gas-phase dissociation SnEt2Cl → SnEtCl + C2H5 by ωB97M-V//ωB97X-D3(BJ) (remark: not checked against measurements) => BDE(0 K) 1.25 eV
an isolated pair of neutral Ne and As atoms, lowest electronic state found, relative to the separate atoms by scalar-relativistic LDA (remark: not checked against measurements) => interaction energy ΔE_int at 1.6 Å 4.102 eV, interaction energy ΔE_int at 1.8 Å 2.395 eV, interaction energy ΔE_int at 2 Å 1.402 eV, interaction energy ΔE_int at 2.2 Å 0.673 eV, interaction energy ΔE_int at 2.4 Å 0.297 eV, interaction energy ΔE_int at 2.6 Å 0.111 eV
interstitial H near the interface of Al2O3 on As-terminated In0.5Ga0.5As(001), 9.2 Å into the In0.5Ga0.5As from interface 1, the upper As-terminated (001) face of In0.5Ga0.5As against Al2O3, bonded to 1 As + 1 In at charge +1, bonded to 1 Ga at charge -1 by TASK (remark: one site in one model; one charge is only metastable; the same calculation in HSE06 missed its lab check) => +1/0 trap level above the In0.5Ga0.5As valence band edge 1.14 eV
Au_Mo point defect in suspended monolayer 2H-MoS2 by DFT-HSE06 (remark: a lower bound, as the guest's own compounds aren't counted; not checked against measurements) => formation energy of the neutral defect, Mo-rich, relative to face-centred cubic Au 7.59 eV, formation energy of the neutral defect, S-rich, relative to face-centred cubic Au 4.67 eV